DFT results

Calculations on AgGaS3Zn (space group Cc) (temperature: 300, bands: hse06, carriers: holes, doping: 19) with AMSET without the carriers' screening of phonons (r2SCAN's bands fitted to HSE06's, with spin-orbit coupling) yield an AMSET-predicted Seebeck coefficient α at nh = 10¹⁹ cm⁻³ and T = 300 K of 340 μV K⁻¹, a maximum p-type power factor at room temperature from AMSET of 3.12 μW/(cm K²), a maximum p-type power factor along the best axis at room temperature from AMSET of 5.9 μW/(cm K²), an AMSET peak σS² along the most favorable axis divided by σS² along the least favorable axis at equal p-type doping and 300 K of 4.8 and a figure of merit zT at room temperature and optimal hole doping, using an assumed value of κl of 0.09.

Calculations on chalcopyrite CdGeP2 (space group I-42d) (temperature: 300, bands: hse06, carriers: holes, doping: 19) with AMSET (r2SCAN's bands fitted to HSE06's, with spin-orbit coupling) yield an AMSET-predicted Seebeck coefficient α at nh = 10¹⁹ cm⁻³ and T = 300 K of 190 μV K⁻¹, a maximum p-type power factor at room temperature from AMSET of 16.1 μW/(cm K²), a maximum p-type power factor along the best axis at room temperature from AMSET of 17.4 μW/(cm K²), an AMSET peak σS² along the most favorable axis divided by σS² along the least favorable axis at equal p-type doping and 300 K of 1.2 and a figure of merit zT at room temperature and optimal hole doping, using an assumed value of κl of 0.26.

With AMSET in r2SCAN with spin-orbit coupling, we obtain for SSn (space group Pnma) (temperature: 300, carriers: holes, doping: 19) an AMSET-predicted Seebeck coefficient α at nh = 10¹⁹ cm⁻³ and T = 300 K of 219 μV K⁻¹.

With AMSET without the carriers' screening of phonons (r2SCAN's bands fitted to HSE06's, with spin-orbit coupling), we obtain for Al2GeMgN4 (space group Pmn21) (temperature: 300, bands: hse06, carriers: holes, doping: 19) an AMSET-predicted Seebeck coefficient α at nh = 10¹⁹ cm⁻³ and T = 300 K of 332 μV K⁻¹, a maximum p-type power factor at room temperature from AMSET of 5.8 μW/(cm K²), a maximum p-type power factor along the best axis at room temperature from AMSET of 11.9 μW/(cm K²), an AMSET peak σS² along the most favorable axis divided by σS² along the least favorable axis at equal p-type doping and 300 K of 4.6 and a figure of merit zT at room temperature and optimal hole doping, using an assumed value of κl of 0.16.

With AMSET without the carriers' screening of phonons (r2SCAN's bands fitted to HSE06's, with spin-orbit coupling), we obtain for Ag2BeGeO4 (space group Pc) (temperature: 300, bands: hse06, carriers: holes, doping: 19) an AMSET-predicted Seebeck coefficient α at nh = 10¹⁹ cm⁻³ and T = 300 K of 552 μV K⁻¹, a maximum p-type power factor at room temperature from AMSET of 2.7 μW/(cm K²), a maximum p-type power factor along the best axis at room temperature from AMSET of 5.1 μW/(cm K²), an AMSET peak σS² along the most favorable axis divided by σS² along the least favorable axis at equal p-type doping and 300 K of 4.2 and a figure of merit zT at room temperature and optimal hole doping, using an assumed value of κl of 0.08.

With AMSET (r2SCAN's bands fitted to HSE06's, with spin-orbit coupling), we obtain for AlCu2GaO4 (space group P-3m1) (temperature: 300, bands: hse06, carriers: holes, doping: 19) an AMSET-predicted Seebeck coefficient α at nh = 10¹⁹ cm⁻³ and T = 300 K of 576 μV K⁻¹, a maximum p-type power factor at room temperature from AMSET of 77.9 μW/(cm K²), a maximum p-type power factor along the best axis at room temperature from AMSET of 106.8 μW/(cm K²), an AMSET peak σS² along the most favorable axis divided by σS² along the least favorable axis at equal p-type doping and 300 K of 5.2 and a figure of merit zT at room temperature and optimal hole doping, using an assumed value of κl of 1.24.

Calculations on AsCuGa2Te2 (space group I-4m2) (temperature: 300, bands: hse06, carriers: holes, doping: 19) with AMSET without the carriers' screening of phonons (r2SCAN's bands fitted to HSE06's, with spin-orbit coupling) yield an AMSET-predicted Seebeck coefficient α at nh = 10¹⁹ cm⁻³ and T = 300 K of 203 μV K⁻¹, a maximum p-type power factor at room temperature from AMSET of 15.8 μW/(cm K²), a maximum p-type power factor along the best axis at room temperature from AMSET of 15.9 μW/(cm K²), an AMSET peak σS² along the most favorable axis divided by σS² along the least favorable axis at equal p-type doping and 300 K of 1.0 and a figure of merit zT at room temperature and optimal hole doping, using an assumed value of κl of 0.28.

With AMSET without the carriers' screening of phonons (r2SCAN's bands fitted to HSE06's, with spin-orbit coupling), we obtain for AlCdSSb (space group Pmn21) (temperature: 300, bands: hse06, carriers: holes, doping: 19) an AMSET-predicted Seebeck coefficient α at nh = 10¹⁹ cm⁻³ and T = 300 K of 271 μV K⁻¹, a maximum p-type power factor at room temperature from AMSET of 9.8 μW/(cm K²), a maximum p-type power factor along the best axis at room temperature from AMSET of 24.2 μW/(cm K²), an AMSET peak σS² along the most favorable axis divided by σS² along the least favorable axis at equal p-type doping and 300 K of 649.9 and a figure of merit zT at room temperature and optimal hole doping, using an assumed value of κl of 0.26.

Calculations on HgZn2Se3 (space group Imm2) (temperature: 300, bands: hse06, carriers: holes, doping: 19) with AMSET (r2SCAN's bands fitted to HSE06's, with spin-orbit coupling) yield an AMSET-predicted Seebeck coefficient α at nh = 10¹⁹ cm⁻³ and T = 300 K of 247 μV K⁻¹, a maximum p-type power factor at room temperature from AMSET of 15.1 μW/(cm K²), a maximum p-type power factor along the best axis at room temperature from AMSET of 18.7 μW/(cm K²), an AMSET peak σS² along the most favorable axis divided by σS² along the least favorable axis at equal p-type doping and 300 K of 1.4 and a figure of merit zT at room temperature and optimal hole doping, using an assumed value of κl of 0.27.

With AMSET (r2SCAN's bands fitted to HSE06's, with spin-orbit coupling), we obtain for AgI4K5 (space group I4/mmm) an AMSET-predicted Seebeck coefficient α at nh = 10¹⁹ cm⁻³ and T = 300 K of 380 μV K⁻¹, an intrinsic hole–polar-phonon scattering rate at room temperature of 391.2 per ps and a ratio of POP to total scattering rate for holes in the pristine crystal at room temperature of 91 %.